[LAK] InCu2AlO4 (P2/m, no. 10): calculated minimum direct band gap = 1.508 eV
[rSCAN] AlHf (P4/mmm, no. 123): calculated VBM–CBM gap = 0.00 eV
[DFT (PBEsol)] Zn7CuO8 (Amm2, no. 38): max. atomic spin moment ms = 0.548 μ_B
[LAK] Pt2CsSe3 (R-3m, no. 166): harmonic mean of the directional hole effective masses = 1.189 mₑ
[DFT (PBEsol)] ordered ZnS0.5Se0.5 (P-4m2, no. 115), (001) plane strained biaxially by -0.8%: strain-induced change in total energy = 0.794 meV atom⁻¹, mean biaxial stress (tension positive) = -0.694 GPa
[DFT (PBE)] TiZrPbSrO6 (Pm, no. 6): formation energy = -2.81 eV per atom
[DFT (PBE)] Bi2CuNi3 (P-6m2, no. 187): electronic density of states near the Fermi level (within about 0.2 eV) = 0.666 states/eV per atom
[DFT (PBEsol)] Al3GaP4 (P-43m), +1.6% biaxial strain in the (111) plane, other dimensions held: harmonic mean of the directional hole effective masses = 0.301 mₑ
[DFT (PBE)] PtPd2 (P-3m1): V/N = 15.4 Å³/atom
[SevenNet-l3i5 (machine-learned potential)] tetragonal perovskite Ti2LaLiO6: formation energy = -3.01 eV per atom
[DFT (PBE)] Ti3P2S3 (P-62m, no. 189): V/N = 16.9 Å³/atom
[HSE06 hybrid DFT] GaFeO2Br2, ultrathin sheet, at the lattice parameters of FeGaO2Cl2 (remark: doubtful): VBM depth below vacuum = 7.31 eV
[DFT (PBEsol)] cubic PbZrO3 (Pm-3m) (remark: without LO-TO splitting): maximum zone-center phonon frequency (no LO-TO splitting) = 556 cm^-1
[MACE-MPA-0 (machine-learned potential)] Zr2CaSrO6 (P4/mmm, no. 123): elastic stiffness coefficient c11 = 319.0 GPa, elastic stiffness coefficient c12 = 80.90 GPa, elastic stiffness coefficient c13 = 77.76 GPa, elastic stiffness coefficient c33 = 322.0 GPa, elastic stiffness coefficient c44 = -5.79 GPa
[GFN1-xTB (tight binding)] NbSi5C3Ge3 (P3m1, no. 156): V/N = 16.5 Å³/atom
[DFT (PBE)] Cu2MgO4 (I4_1/a, no. 88), under an applied pressure of 6 GPa: V/N = 9.6 Å³/atom